Computed values

Compound & Space group & System & Functional & Length of the defect's H-N bond [Å] & d(H···N) from the defect H to the closest acceptor it faces [Å] \\
\hline
boron nitride & F-43m & H_i–Vac_B complex, defect charge -2, point group C3v & PBEsol at r²SCAN's lattice & 1.079 & 1.926 \\